DFT results

r2SCAN gives monoclinic Al<sub>2</sub>In<sub>2</sub>Ba<sub>3</sub> (C2/m) an unscreened free-carrier plasma energy ħω_p of 2.34 eV, a lowest bare plasma energy over all polarisations of 1.12 eV, a lowest plasmon frequency of 9.47 eV, an opaque-surface solar absorptance α<sub>sol</sub> of 51 %, a visible light transmission (VLT) through a 10 nm film of 35 % and a spectral extent of optical hyperbolicity of 0.00 eV.
r2SCAN predicts that orthorhombic In<sub>4</sub>CuPtSr<sub>2</sub> (Amm2) has an unscreened free-carrier plasma energy ħω_p of 4.27 eV, a lowest bare plasma energy over all polarisations of 3.67 eV, a lowest plasmon frequency of 11.10 eV, a plasmonic FOM (−Re ε/Im ε) at 633 nm of 0.15, an opaque-surface solar absorptance α<sub>sol</sub> of 40 % and a visible light transmission (VLT) through a 10 nm film of 26 %.